Zn(C2H5) adsorbed on Ni(111) by rev-vdW-DF2 (remark: this method missed its lab check) => reaction energy of formation from solid zinc, gaseous CH₄ and gaseous H₂ 0.63 eV
AlBrCl* on Al-terminated Al₃Ti(110) by rev-vdW-DF2 (remark: this method missed its lab check) => formation energy referenced to solid Al and gas-phase HBr, HCl and H₂ -3.52 eV
NH₂CH₂CH₂N on Al/Ni-terminated NiAl(110) by rev-vdW-DF2 (remark: this method missed its lab check) => formation energy (gas-phase references: NH₃, CH₄, H₂) 1.20 eV
atomic H adsorbed on Si-terminated C54-TiSi2(111) precovered with 10.3 Cl per nm², supercell area of 1.36 nm² by rev-vdW-DF2 (remark: this method missed its lab check on clean surfaces; the surface itself rearranges; the layer rearranges into a lower form than its reference; an adsorbed state may be short-lived; the layer has a lower arrangement that the search missed; may include a further rebuilding of the surface) => formation energy E_f with respect to gaseous H₂ -0.26 eV, change in adsorption energy relative to the clean surface (positive = weaker binding) 0.00 eV
N on O's site in amorphous In-Ga-Zn oxide (In:Ga:Zn = 3:1:1), at an O site originally bonded to In at 2.10 Å, In at 2.18 Å, In at 2.23 Å, In at 2.40 Å, Fermi level at the conduction band minimum, against ½N2 and ½O2 by r2SCAN (remark: a learned potential made the glass; not checked against measurements, and a related check on crystals missed; one site in one model) => energy required to form the defect in charge state +1 5.92 eV, energy required to form the defect in charge state -1 4.11 eV
cyclic adsorbate cyclo[CH₂CH₂CH₂CH₂CH₂CH₂CH₂CH] on a Rh(111) slab by RPBE//rev-vdW-DF2 (remark: the same calculation in rev-vdW-DF2 missed its lab check) => reaction energy of formation from gaseous CH₄ and gaseous H₂ 8.24 eV
molecular O₂ interstitial defect in amorphous InGaO (In/Ga = 2/1), site: beside a void, species at charge 0: triplet O₂, metal bonds: none for one O and In at 2.62 Å for the other, Fermi level: CBM, reference: O₂ gas by HISS (remark: a learned potential made the glass; not checked against measurements, and a related check on crystals missed; without dispersion; one site in one model) => energy required to form the defect in charge state 0 1.95 eV, energy required to form the defect in charge state -1 0.72 eV, energy required to form the defect in charge state -2 -0.67 eV
CH2NH2 adsorbed on Mo/Si-terminated tetragonal MoSi2(110) by r2SCAN+rVV10//rev-vdW-DF2 (remark: the same calculation in rev-vdW-DF2 missed its lab check) => formation energy (gas-phase references: CH₄, NH₃, H₂) 0.57 eV